Calculated properties

formula; symmetry; system; theory; remark; result
clean W(110); -; reacted AlMe3 (split into CH3Al (on W) and 2 × CH3 (on W)), adsorbate coverage of 0.88 per nm²; r²SCAN on r²SCAN+rVV10 geometries; other products may be lower; work function after adsorption 4.28 eV
hydroxylated (101) face of α-cristobalite SiO₂ with 4.9 OH nm⁻² present as single silanols; -; "band of the bend of OH bonded to Si (mixed with the motion of the slab's own bonds; the lower in wavenumber of 2 such; one mode per cell) at the reacting site before the step O-SiH2I* + H2O → O-SiH2(OH)* + HI (earlier: SiH2I2 binds at O-H and loses I as HI), simulation cell of 1.6 nm²"; rev-vdW-DF2; "not checked against measurements; less sure, as it couples to atoms that were held"; integrated IR absorption intensity per cell, polarised along the surface normal 3.0 km/mol
Y–O hydrolysis (cluster: YCl₂(H₂O)-OY(OH)₂(H₂O), model for: Y₂O₃, reagent and solvent: water); -; microsolvated by 3 additional waters, hydrolysis in pure water; PBE0-D3(BJ)/SMD//B3LYP-D4; "this method missed its lab check; the change with temperature is unreliable; the metal has fewer neighbors than in many solids, so may react far more easily than its film; the metal may hold too few waters; ωB97M-V's barriers on metals are below measured ones; forms with a further bridge, which can be much lower, were left out"; "log10 of the per-bond transition state theory rate in s⁻¹ at 80 °C in pure H2O 7.4; log10 of the per-bond transition state theory rate in s⁻¹ at 160 °C in pure H2O 8.6"
ZrHfO₄; Pc, #7; Hᵢ–F_{O}, polar orthorhombic phase, Hf and Zr in alternate (001) planes, charge -1, spin 1/2, on the O site with 1 Hf and 2 Zr at a mean 2.11 Å, about C1 symmetry, nucleus: Zr with 1 H at 2.04 Å, 6 O at 2.06 to 2.55 Å and 1 F at 2.50 Å, 3.51 Å from the atom with the most spin; r²SCAN on HSE06 geometries; "hardly checked against measurements for such a metal; this charge is never the stable one; the orbital term is left out, and may be large; the isotropic part lacks core polarization; in a test radical the isotropic part was over 25% off the all-electron value"; anisotropic component (A∥ − A_iso)/2 of the ⁹¹Zr hyperfine tensor -6.93 MHz
perovskite CaTiO3 with 2 Ta for Ti and 1 Ca vacancy in 8 formula units; -; lowest arrangement found, stress-free, space group P1, pseudocubic axes a ≤ b ≤ c; DFT-LDA; "not checked against measurements; the cell is polar, so this may be a frozen ferroelectric's response; includes local shifts around the defects"; polarization P from ionic displacements and formal charges 12.7 μC/cm²
the gas-phase ion-pair formation e⁻ + ZnCl(NMe2) → Zn(NMe2)⁺ + Cl⁻ + e⁻; -; -; B2GP-PLYP-D3(BJ)//ωB97X-D3(BJ); not checked against measurements; thermochemical reaction threshold ΔE(0 K) 8.27 eV
AlAu; P2₁/m, #11; antisite mixing between the sublattices, long-range order parameter S = 0.76, with 1 fully ordered and 0 fully disordered; GGA-PBEsol; "the perfect host distorts too; a cell changed shape, which a film might not allow"; "typical spacing from one aluminum atom to the closest other aluminum atom 2.86 Å; typical nearest-neighbor distance from Al to Au 2.57 Å; typical spacing from one gold atom to the closest other gold atom 2.83 Å"
P21/c monoclinic phase of ZrO₂ with Ge dopants occupying 6.25% of cation sites; -; epitaxially strained to the (001) plane of the polar phase at 0% biaxial strain, in its own lowest-energy orientation, single Zr₃₀Ge₂O₆₄ SQS; GGA-PBEsol; not checked against measurements; "mean static dielectric constant at fixed strain 21.1; ε⊥ at constant strain (long axis ∥ film normal, twofold axis in the film plane) 17.6; mean optical dielectric constant 5.32; ε_min^S (static, smallest principal value) 17.5; intermediate principal component of the static permittivity tensor (clamped) 22.7; largest principal static dielectric constant at fixed strain 23.1"
H out-diffusion at the Ru(0001) surface; -; the most weakly bound atom of an adsorbed layer of 15.7 H atoms/nm² (9 per cell), with the others left on the surface, from its most stable site up to 2.15 Å deep to that on the surface, no tunneling; r²SCAN+rVV10 + harmonic transition-state theory on rescaled rev-vdW-DF2 geometries and vibrations; not checked against measurements; "common logarithm of the first-order rate constant (s⁻¹) at 200 °C 12.0; common logarithm of the first-order rate constant (s⁻¹) at 300 °C 12.2; common logarithm of the first-order rate constant (s⁻¹) at 400 °C 12.3"
the reaction SiH3N(CH3)2* → N(CH3)2* + SiH3* on Si-terminated tetragonal MoSi2(112); -; -; rev-vdW-DF2; -; "dTS(N-Si), breaking bond 2.39 Å; abs(ν_imag) at the TS, rigid slab 202 cm-1; Q_ads^TS (Bader, net) -0.52 e; ΔZPE‡ (forward) -0.06 eV"
hydrogenated amorphous silicon carbide (SiC:H) with 42% H (modelled as Si40C44H60); -; reaction Si-H + HCl → Si-Cl + H2 of one molecule with one Si-H bond, at one 1.48 Å bond picked as typical, with the attacked Si bonded to H at 1.48, C at 1.92, C at 1.93 and C at 2.03 Å, and the leaving H to 1 Si; r²SCAN+rVV10; "not checked against measurements; the glass is a bond-switching model"; pre-reactive complex energy relative to the separated reactants (free molecule and empty glass) 0.24 eV
GaN:Mg,Nb (8.33 and 4.17 cat%, respectively), layered hexagonal structure with the layers fixed flat; -; zero external stress, random alloy modelled by one Ga₄₂Mg₄Nb₂N₄₈ SQS; GGA-PBEsol; not checked against measurements; E − Ewz 368.5 meV per formula unit
AlTiN₂; I4₁/amd, #141; Ni diffusion by exchange with a vacancy, ordered alloy, substitutional on the N site, paired with a N vacancy; RPBE on r²SCAN geometries; "the same calculation in r2SCAN missed its lab check; diffusion in real samples may be far faster"; Ea for diffusion, equilibrium cv, vs. N₂ 5.44 eV
reaction Mg(SH)₂⁺(g) → Mg(SH)⁺(g) + SH(g); -; -; ωB97M-V//ωB97X-D3(BJ); not checked against measurements; 0 K dissociation energy 1.48 eV
tetragonal (P42/nmc) Hf0.5Zr0.5O2 with Er on 6.25% of the cation sites and compensating vacancies on 1.56% of the O sites; -; clamped to the polar phase's (001) plane at 0% biaxial strain, in its own lowest orientation, one quasi-random Hf15Zr15Er2O63 cell; GGA-PBEsol; "not checked against measurements; the tetragonal cell is distorted, and is tetragonal only on average"; mean optical dielectric constant 5.25
Pca2₁ Hf₀.₅Zr₀.₅O₂ with 18.8% La on cation sites, compensated by vacancies on 4.69% of O sites; -; zero external stress, random alloy modelled by one Hf₁₃Zr₁₃La₆O₆₁ SQS; HSE; the polar phase is strongly distorted; "mean static dielectric constant at fixed strain 25.4; long-axis (a) static dielectric constant, strain-clamped 25.1; κ along b (static, fixed strain) 25.0; static dielectric constant along the polar c axis at fixed strain 26.2"
HfF4(100) with one added HfF4 unit; -; ligand transfer F* + HCl → Cl* + HF, which hands Cl to the added Hf atom (originally bonded to 6 F), 1.52 nm² cell; transition-state theory on ωB97M-V//r²SCAN+rVV10; "r2SCAN+rVV10 missed its lab check on barriers; the products lie above the transition state"; "lg(r/s⁻¹) per free surface site at 150 °C, starting from the gas at a pressure of 1 Torr 2.5; lg(r/s⁻¹) per free surface site at 250 °C, starting from the gas at a pressure of 1 Torr 2.4; lg(r/s⁻¹) per free surface site at 350 °C, starting from the gas at a pressure of 1 Torr 2.4; log10 k (k in s⁻¹) at 150 °C, starting from the adsorbed state 7.8; log10 k (k in s⁻¹) at 250 °C, starting from the adsorbed state 8.8; log10 k (k in s⁻¹) at 350 °C, starting from the adsorbed state 9.5"
amorphous phosphosilicate with a 1:8 phosphorus-to-silicon atom ratio (represented by Si₃₂P₄O₇₄); -; reaction P=O + NH3 → P(NH2)-OH of one molecule with one P=O bond, at one 1.45 Å bond picked as typical, with the attacked P bonded to 4 O, and the double bond's O to 1 P; PBE0-D3(BJ) on r²SCAN+rVV10 geometries; "barely checked against measurements; the glass is a bond-switching model; probably about 0.2 eV too low, to judge by coupled cluster on molecules"; "transition state energy ETS (referenced to the free gas and pristine glass) 1.45 eV; E_act with respect to the molecule's most favorable state next to the bond 1.86 eV"
bare Mo(110); -; "reaction MoCl5 → MoCl4* + Cl* at a full inhibitor layer of tris(dimethylamino)(methyl)silane (bound by SiMe(NMe2)3 → SiC5H15N2* + C2H6N*; 1.3 per nm²), 1.54 nm² cell, gas at 10 Pa"; transition-state theory on r²SCAN+rVV10; "not checked against measurements; an upper limit; the inhibitors move aside, over an unknown barrier; with estimated vibrations"; log10 of the reaction probability at 400 °C 0.0
vacancy-compensated Ga-doped Hf₀.₅Zr₀.₅O₂ in the antipolar Pbca structure, 6.25% Ga on cation sites, 1.56% V_O on O sites; -; epitaxially strained to the (001) plane of the polar phase at -2% biaxial strain, in its own lowest-energy orientation, single Hf₁₅Zr₁₅Ga₂O₆₃ SQS; r²SCAN+rVV10; not checked against measurements; relative energy with respect to the ferroelectric Pca2_1 film -31.2 meV per formula unit
interstitial O₂ in amorphous In-Ga-O (In:Ga = 1:1); -; site by a void, relaxed structure for q = 0: triplet O₂, zero metal coordination on each O; r²SCAN; "a learned potential made the glass; not checked against measurements, and a related check on crystals missed; one site in one model"; "(0/2-) transition level below the conduction band -0.02 eV; (0/-) acceptor level below the conduction band 0.20 eV; (-/2-) double acceptor level below the conduction band -0.25 eV"
ZnGaInO₄; P2/m, #10; V_{O}–V_{In}, In and O sites in an ordered cation arrangement, the In site with 6 O neighbours (mean distance 2.19 Å), the O site with 3 In + 1 Zn (mean distance 2.12 Å), net moment of 2 μB in charge state +1 and 1 μB in charge state 0; DD-r²SCAN; one charge is never the lowest (negative U); "mass-weighted lattice relaxation ΔQ between the +1 and 0 charge states 3.61 amu^½ Å; largest atom displacement on changing charge state, +1/0 0.21 Å"
an isolated pair of neutral P and Cu atoms; -; lowest electronic state found, spin-unrestricted; scalar-relativistic r²SCAN; spin-contaminated, so the true ground state's may differ; "excess of α over β electrons at an interatomic distance of 0.2 Å 0.00; excess of α over β electrons at an interatomic distance of 0.3 Å 0.00; excess of α over β electrons at an interatomic distance of 0.6 Å 0.00"
two-atom system of uncharged Li and Pt in free space; -; lowest electronic state found, relative to the separated-atom limit; scalar-relativistic LDA; "not checked against measurements; lacks spin-orbit coupling, which matters here"; "interatomic potential energy U(r) at r = 1.3 Å 4.145 eV; interatomic potential energy U(r) at r = 1.4 Å 1.649 eV; interatomic potential energy U(r) at r = 1.5 Å 0.032 eV; interatomic potential energy U(r) at r = 1.6 Å -1.054 eV; interatomic potential energy U(r) at r = 1.8 Å -2.592 eV"
bilayer of α-In2Se3-type Ga2Se3 (fourfold side down) in AbBcA BcCaB stacking; -; stacking notation starts at the bottom, capitals mark anions; r²SCAN+rVV10; not checked against measurements; "potential step (top vacuum minus bottom vacuum) -2478.6 mV; bottom-to-top interlayer electron transfer Δn -2.11 ×10¹² cm⁻²"
Cl at the asymmetric 52.2° grain boundary (3 -4 0)/(2 -11 10) (Σ75) in fcc Cu; -; lowest arrangement found, 2.09 solute atoms per nm²; RPBE; "not checked against measurements; the solute changed the boundary's structure"; segregation energy per solute, mean, from its most favourable site in bulk Cu (negative if bound) -1.45 eV
amorphous-phase Si₄O₅N₂; -; one Cl2 molecule, guest stationary in the most stable position of one cell, its centre 2.55 Å from the nearest atom of the empty glass, nearest guest–host pair Cl–O at 2.80 Å; r²SCAN+rVV10; "a learned potential made the glass; for the intact gas, which may also react with the glass"; "harmonic wavenumber ν̃ of the highest-frequency guest mode in a rigid glass matrix 540 cm-1; ω_harm of the guest (2nd highest mode, fixed host) 180 cm-1; 3rd highest harmonic frequency of the guest (host atoms fixed) 160 cm-1; 4th highest harmonic frequency from the guest-only partial Hessian 160 cm-1; 5th highest harmonic frequency from the guest-only partial Hessian 110 cm-1; 6th highest harmonic frequency from the guest-only partial Hessian 70 cm-1"
AlH(CH₃)Cl* → AlHCl* + CH₃* on the Al-terminated γ-TiAl (110) surface; -; -; harmonic transition-state theory on optB88-vdW//rev-vdW-DF2; the same calculation in rev-vdW-DF2 missed its lab check on barriers; "base-10 logarithm of the forward reaction rate constant in s⁻¹ at 200 °C 7.4; base-10 logarithm of the forward reaction rate constant in s⁻¹ at 300 °C 8.3; base-10 logarithm of the forward reaction rate constant in s⁻¹ at 400 °C 9.0; log10 kb (s⁻¹ per site, unit coverages) at 300 °C 11.0; log₁₀ of the surface reaction probability per collision from the gas phase at 300 °C 0.0"
amorphous oxide of In and Zn in the atomic ratio 1:3; -; "O atom (bonded to 1 In and 2 Zn; to 1 In and 3 Zn without the defect; 3.54 Å from the defect) at interstitial H (charge -1; as a hydroxyl; nearest metals Zn at 2.4 Å, Zn at 2.5 Å, Zn at 2.6 Å, Zn at 2.6 Å and Zn at 2.7 Å)"; HSE06 on r²SCAN geometries; "such values missed their lab check; a learned potential made the glass; it may ionize in a larger cell; metals trap two of the electrons, and in HSE06 such forms are almost never as stable as charge +1"; electric quadrupole coupling constant C_Q of the O-17 nucleus 2.36 MHz
bixbyite In₂O₃; -; V_{O}–V_{In}, charge 0, spin 1/2, on the In site with 6 O at a mean 2.19 Å, about C1 symmetry, nucleus: In with 6 O at 2.05 to 2.28 Å, 2.28 Å from the atom with the most spin; r²SCAN on HSE06 geometries; "this charge is never the stable one; the isotropic part lacks core polarization"; "A_iso(¹¹⁵In) -58.9 MHz; b(¹¹⁵In) (A∥ = a + 2b) -2.24 MHz"
h-BN-like AlN with 33.3% Ga substitution on the cation sublattice, layers constrained to be planar; -; zero external stress, random alloy modelled by one Al₃₂Ga₁₆N₄₈ SQS; r²SCAN; -; "a lattice parameter 3.297 Å; lattice constant c 4.329 Å"
aqueous species In(C₃H₅O₃)(H₂O)₄²⁺; -; "octahedral, singlet, ligand bound by 1 alcohol OH and 1 carboxyl O, protonated at coordinated alcohol O; ligand, in any protonation state: L-lactate"; B3LYP-D4/C-PCM with no outer waters; -; highest vibrational wavenumber in the harmonic approximation 3794 cm-1